Simulation summary

1T-CrTe$_2$, freestanding sheet, 5L; rev-vdW-DF2; DOS near E$_F$ (about ±0.2 eV) 0.538 states/eV per atom; spin polarization ratio near the Fermi energy 51.48 %; highest spin moment of any atom 2.701 Bohr magnetons
rock salt CdSe, (110) facet, 8.0 Å slab; PBE (remark: doubtful: the gap is so narrow that the bands may be crossed or inverted); theoretical smallest valence-to-conduction band gap at the same k-point 0.050 eV; vs experiment: bulk CdSe (P63mc): band gap 1.8 eV (295 K)
CdZn2S3 in P3m1; PBE; theoretical largest energy gap near the Fermi level 1.390 eV; theoretical electronic gap between occupied and empty levels 1.390 eV
AlSb in F-43m, (110) surface, 11.0 Å film; HSE06@PBE; theoretical energy gap 1.15 eV; vs experiment: bulk AlSb (zincblende, F-43m): band gap 1.6 eV (0 K)
Nb$_4$C$_4$N in Cm, no. 8; LDA (remark: doubtful: it includes the strain energy of another functional's geometry); energy of mixing ΔE$_{mix}$ (reference states: Nb$_4$N$_5$ and Nb$_4$C$_5$, both in space group I4/m) -7.800 meV/atom
NbNiAl$_2$ in I-4m2, no. 119, (100) facet, 5.7 Å slab; PBE; DOS near E$_F$ (about ±0.2 eV) 0.728 states/eV per atom
CsCl-type CuPd; PBEsol; a-axis length 2.963 Å; vs experiment: a = 3.004 Å (CsCl type)
hexagonal GdCl$_3$, (0001) facet, 8.1 Å slab; PBEsol; ionization energy 8.08 eV
Ga$_2$AlAs$_3$ in Imm2, no. 44, (010) facet, 6.0 Å slab; PBEsol; electron affinity χ 5.05 eV
HfZr$_2$S$_6$ in P-3m1, no. 164, (11-20) facet, 7.0 Å slab; HSE06; theoretical smallest valence-to-conduction band gap at the same k-point 1.994 eV
α-HgI2 in P42/nmc, sheet, 3 layers; r2SCAN+D4; electron affinity χ 4.56 eV
PtSeTe in P3m1, no. 156, (11-20) facet, 5.9 Å slab; PBEsol; vacuum work function 5.13 eV